First-principles data

[PW91] Ba₂PbSnO₆ [P4/mmm, tetragonal]: Voigt–Reuss–Hill shear modulus = 73.41 GPa, modulus of elasticity (Hill average) = 180.9 GPa, single-crystal elastic constant C11 = 235.6 GPa, single-crystal elastic constant C12 = 53.07 GPa, single-crystal elastic constant C13 = 51.53 GPa, single-crystal elastic constant C33 = 228.4 GPa
[PET-OMAD-S (machine-learned potential)] gallium phosphide: Voigt–Reuss–Hill shear modulus = 45.11 GPa, modulus of elasticity (Hill average) = 113.6 GPa, single-crystal elastic constant C11 = 119.0 GPa, single-crystal elastic constant C12 = 58.14 GPa, single-crystal elastic constant C44 = 58.75 GPa, Hill-averaged Poisson ratio = 0.259; vs experiment: shear modulus 56.5 GPa, Young's modulus 142 GPa, C11 142 GPa (cubic, single crystal, 298 K), C12 62.03 GPa, C44 70.3 GPa (cubic), Poisson's ratio 0.31 (single crystal)
[rigid-ion Morse (force field)] zirconium germanate [P4/nbm, tetragonal]: Voigt–Reuss–Hill shear modulus = 94.48 GPa, modulus of elasticity (Hill average) = 253.0 GPa, Hill-averaged Poisson ratio = 0.339, longitudinal sound velocity v_l (polycrystalline) = 7.989 km s⁻¹, transverse elastic wave velocity in the polycrystal = 3.944 km s⁻¹, Debye temperature derived from elastic moduli = 604.2 K
[PET-OMat-S (machine-learned potential)] ordered AlAs₀.₂₅Sb₀.₇₅ [P4̄3m, cubic]: Voigt–Reuss–Hill shear modulus = 30.35 GPa, modulus of elasticity (Hill average) = 76.16 GPa, single-crystal elastic constant C11 = 79.56 GPa, single-crystal elastic constant C12 = 37.85 GPa, single-crystal elastic constant C44 = 39.03 GPa
[PET-OMat-S+D3(BJ) (machine-learned potential)] Ga4P2AsSb [Pm], on the lattice of In4P2AsSb: Voigt–Reuss–Hill shear modulus = 29.08 GPa, modulus of elasticity (Hill average) = 57.88 GPa, Hill-averaged Poisson ratio = -0.005, longitudinal sound velocity v_l (polycrystalline) = 3.852 km s⁻¹, transverse elastic wave velocity in the polycrystal = 2.731 km s⁻¹, Debye temperature derived from elastic moduli = 288.1 K
[PET-OMAD-S (machine-learned potential)] Ge5SnN8 [Pm]: Voigt–Reuss–Hill shear modulus = 41.31 GPa, modulus of elasticity (Hill average) = 112.0 GPa
[PET-MAD-S 1.6+D3(BJ) (machine-learned potential)] SiPBr [Ima2, orthorhombic] (remark: doubtful: it relaxed to a cell whose proportions differ from the given one's by over 8%): Voigt–Reuss–Hill shear modulus = 7.00 GPa, modulus of elasticity (Hill average) = 18.09 GPa, Hill-averaged Poisson ratio = 0.292
[EAM (force field)] palladium: Voigt–Reuss–Hill shear modulus = 49.39 GPa, modulus of elasticity (Hill average) = 136.6 GPa, single-crystal elastic constant C11 = 232.8 GPa, single-crystal elastic constant C12 = 175.7 GPa, single-crystal elastic constant C44 = 71.30 GPa; vs experiment: shear modulus 44.1 GPa (polycrystal, 293 K), Young's modulus 124 GPa (in tension), C11 227.1 GPa (fcc, 298 K), C12 177.1 GPa (single crystal, 293 K, ultrasonic), C44 70.77 GPa (single crystal, 220 K)
[PET-OMat-S (machine-learned potential)] Co₂Ni₂GeSi₃ [Pm, monoclinic]: Voigt–Reuss–Hill shear modulus = 72.40 GPa, modulus of elasticity (Hill average) = 190.1 GPa
[SevenNet-0 (machine-learned potential)] MnPt₃ [Pm3̄m, cubic], with the lattice vectors of MnCo₃: Voigt–Reuss–Hill shear modulus = 187.3 GPa, modulus of elasticity (Hill average) = 469.1 GPa, single-crystal elastic constant C11 = 448.6 GPa, single-crystal elastic constant C12 = 249.2 GPa, single-crystal elastic constant C44 = 285.3 GPa, Hill-averaged Poisson ratio = 0.252
[PET-OMat-S (machine-learned potential)] Mg3ZnSe4 [P-43m], on the lattice of ZnCd3Se4: Voigt–Reuss–Hill shear modulus = 18.90 GPa, modulus of elasticity (Hill average) = 47.70 GPa, single-crystal elastic constant C11 = 50.30 GPa, single-crystal elastic constant C12 = 24.88 GPa, single-crystal elastic constant C44 = 24.66 GPa, Hill-averaged Poisson ratio = 0.262
[MACE-MPA-0 (machine-learned potential)] CuZnO₂ [P3m1, trigonal]: Voigt–Reuss–Hill shear modulus = 23.15 GPa, modulus of elasticity (Hill average) = 65.44 GPa, single-crystal elastic constant C11 = 164.2 GPa, single-crystal elastic constant C12 = 123.4 GPa, single-crystal elastic constant C13 = 96.84 GPa, single-crystal elastic constant C33 = 173.1 GPa